GGA-PBE run on ordered Al0.25In0.5Ga0.25Se, two-dimensional crystal finished: mean distance to the closest neighbouring atom = 2.522 angstrom, geometric thickness (center to center of the outermost atoms) = 5.167 angstrom, unit-cell parameter a = 7.847 angstrom, lattice constant b = 13.58 angstrom, avg. distance from In to its 4 NNs = 2.679 angstrom, avg. distance from Al to its 4 NNs = 2.512 angstrom
r²SCAN run on As2 Bi3 Sb1 Se3 Te6, two-dimensional crystal finished: E_form = -0.14 eV atom⁻¹